First-principles data

Q: What does r²SCAN-L give for Ho2O3 [P-3m1] (remark: not the ground state)?
A: The maximum local spin moment is 3.835 μ_B.

Task: estimate the PBEsol result for the (11-20) surface of hexagonal Gd2O2S [P-3m1] (3.8 Å film).
Answer: maximum local spin moment 6.786 μ_B

Task: estimate the LDA result for a sheet of V2MnBr6 [C2/m] (2 layers) (remark: not the ground state).
Answer: maximum local spin moment 4.592 μ_B

Task: estimate the vdW-DF-cx+U result for fergusonite GdNbO₄.
Answer: maximum local spin moment 6.842 μ_B

Q: What does BEEF-vdW give for Co₃Se₄O₁₀Cl₂ [C2/m]?
A: The maximum local spin moment is 2.597 μ_B.

Q: What does PBEsol+SOC give for GdO2 [C2/m] (remark: doubtful)?
A: The maximum local spin moment is 6.734 μ_B and the largest absolute orbital contribution to an atom's magnetic moment is 0.017 μ_B.

Task: estimate the r2SCAN result for Rb₂NaMnF₆ [I4/mmm].
Answer: maximum local spin moment 3.435 μ_B

Task: estimate the r²SCAN+D3(BJ) result for VOF [P4₁2₁2].
Answer: maximum local spin moment 1.641 μ_B

Q: What does PBEsol give for ScMnF₅ [C2/c]?
A: The maximum local spin moment is 4.230 μ_B.

Q: What does r²SCAN+rVV10 give for La₂Ni₂O₅ [C2/c]?
A: The maximum local spin moment is 1.591 μ_B.

Q: What does r2SCAN give for I_S (site 3 of 3) in La₃AgSnS₇ [P6₃] (1 in 28)?
A: The maximum local spin moment is 0.182 μ_B.

Q: What does PBEsol+U give for CaInVF₆ [P312]?
A: The maximum local spin moment is 1.894 μ_B.

Task: estimate the HSE06 result for Mn substituting for Mo (site 4 of 4) in Mo3RuN4 [P-6m2] (5.56% Mn).
Answer: maximum local spin moment 3.868 μ_B

Task: estimate the r2SCAN result for neutral V_Br (site 1 of 2) in FrNbOBr₄ [C2] (35-atom cell) (remark: doubtful: the result may have an error that comes from the set-up or the analysis).
Answer: maximum local spin moment 0.363 μ_B

Q: What does mBEEF give for S substituting for N in Na5MoNO4 [Cmcm] (1 in 4) (remark: doubtful: differences from other cells or methods may come from unequal k-meshes, smearings or other settings)?
A: The maximum local spin moment is 0.759 μ_B.

Task: estimate the N12 result for the (110) surface of MnGa2O4 [C2/m] (5.7 Å film) (remark: not the ground state).
Answer: maximum local spin moment 4.387 μ_B

Task: estimate the HSE06 result for IrCo3Ni2 [P3m1] (remark: doubtful: the run may have ended in a false, metastable or unconverged electronic or spin state).
Answer: maximum local spin moment 2.182 μ_B

Task: estimate the HSE06 result for the (001) surface of cotunnite-type MnF2 [Pnma] (6.9 Å film) (remark: not the ground state).
Answer: maximum local spin moment 4.423 μ_B

Q: What does LDA give for Si_Zn in stannite Cu₂ZnGeS₄ [I4̄2m] (1 in 4)?
A: The maximum local spin moment is 0.009 μ_B.

Task: estimate the HSE06 result for Cs₂K₂OsO₄(010) surface [C2/m] (6.4 Å film).
Answer: maximum local spin moment 0.926 μ_B

Task: estimate the r2SCAN result for CaCrF₆ [R3̄].
Answer: maximum local spin moment 1.724 μ_B

Task: estimate the r2SCAN result for PuCl3 [P63/m].
Answer: maximum local spin moment 4.807 μ_B

Task: estimate the r2SCAN result for BaNiSe₂O₈ [R3̄].
Answer: maximum local spin moment 1.714 μ_B

Task: estimate the HSE06 result for Ir₂YO₆ [P3̄1m].
Answer: maximum local spin moment 0.759 μ_B